Calculated properties

Compound & Space group & System & Method & Remark & Result \\
\hline
Be$_2$Al$_2$Si$_2$P$_5$N & No. 1 & -3.6% uniaxial strain along [100] & M08-HX & - & computed electronic band gap 3.57 eV \\
Na$_2$HOBr & No. 11 & - & DFT-r2SCAN & - & avg. distance from Br to its 2 NNs 2.772 Å \\
Mg$_2$AsH & No. 166 & - & DFT-PBEsol & - & electron effective mass m* 0.40 mₑ \\
Cd$_3$Mg$_4$S$_6$Se & No. 160 & - & DFT-PBEsol & - & harmonic mean of the directional hole effective masses 0.494 mₑ; Hill-averaged shear modulus G$_H$ 17.27 GPa; polycrystalline Young's modulus (Hill) 47.08 GPa; C11 87.07 GPa; C12 46.03 GPa \\
Mo6PtCu & Pm-3 & - & PET-OMAD-S (machine-learned potential) & - & lowest ω$_{opt}$(Γ) (< 0 if imaginary) 103.5 cm^-1 \\
calcium lithium phosphide (CaLiP) & No. 194 & - & DFT-r2SCAN & - & formation energy -1.18 eV per atom \\
Ru-Al compound RuAl & No. 131 & - & optPBE-vdW & - & density of electronic states g(E) within roughly 0.2 eV on either side of the Fermi level 1.129 states/eV per atom \\
strontium nickel phosphide (Sr$_2$Ni$_3$P$_4$) & No. 115 & on the lattice of Ca2Ni3P4 & DFT-r2SCAN & - & phonon-induced electrical resistivity parallel to the basal plane at 300 K 22.89 μΩ·cm; c-axis electron-phonon resistivity at 300 K 25.20 μΩ·cm; λ 0.340; conduction-electron mean free path at 300 K 6.673 nm \\
Y-Ir-Zn compound YIr$_2$Zn & No. 160 & - & HISS & - & density of electronic states g(E) within roughly 0.2 eV on either side of the Fermi level 0.349 states/eV per atom; mean carrier speed at the Fermi energy 6.448 10⁵ m/s \\
La-Sn compound LaSn & No. 63 & - & MACE-MPA-0 (machine-learned potential) & without LO-TO splitting & highest-frequency Γ mode without LO–TO splitting 132 cm^-1 \\
Sr2LaTaO6 & C2/m & - & DFT-r2SCAN & - & cell volume per atom 15.2 Å3/atom \\
MgHfRh4Zn2 & P4/mmm & - & HISS & - & computed electronic band gap 0.00 eV \\
molybdenum tungsten oxide (MoW$_3$O$_6$) & No. 146 & - & DFT-PBEsol & - & S-wave velocity of the polycrystalline material 3.944 km/s; Debye temperature derived from elastic moduli 596.9 K \\
Nb-W compound Nb$_4$W & No. 87 & - & DFT-PBEsol & - & cell volume per atom 17.1 Å3/atom \\
Bi$_3$O$_4$Br & No. 123 & - & PBEsol+D3 & - & electron effective mass m* 0.26 mₑ \\
niobium titanium indium boride (NbTi$_2$InB) & No. 123 & on the lattice of HfTi2InB & HISS & - & computed electronic band gap 0.00 eV \\
ZrTiTa2Nb4Ge4 & I4mm & - & DFT-HSE06 & - & formation energy -0.56 eV per atom \\
potassium gallium hydride (KGaH$_2$) & No. 63 & - & DFT-HSE06 & - & cell volume per atom 18.5 Å3/atom \\
barium bismuth niobium oxide (Ba$_2$BiNbO$_6$) & No. 148 & - & DFT-PBEsol & - & lowest ω$_{opt}$(Γ) (< 0 if imaginary) 15.31 cm^-1; mean high-frequency relative permittivity 6.057; n$_∞$ (orientational average) 2.461; linear birefringence (e-ray index minus o-ray index) -0.024 \\
Na3MnH6 & R-3 & - & TASK & - & maximum site-projected spin moment 3.698 μB \\
Cd$_2$SeTe & No. 156 & - & DFT (LDA) & - & computed electronic band gap 0.00 eV \\
Mg-Pt-Zn compound Mg$_3$Pt$_4$Zn & No. 139 & - & r²SCAN+D3(BJ)-ATM & - & formation energy -0.86 eV per atom \\
Ti-Ta-Pt-Al compound TiTaPtAl$_3$ & No. 38 & - & DFT-PBEsol & - & intrinsic resistivity at 300 K 20.5 μΩ·cm \\
Hf2LiIn & P4/mmm & - & DFT-HSE06 & - & C13 79.29 GPa; C33 118.1 GPa; C44 69.72 GPa; Poisson's ratio (Hill) 0.294; longitudinal sound velocity v$_l$ (polycrystalline) 3.819 km/s; S-wave velocity of the polycrystalline material 2.063 km/s \\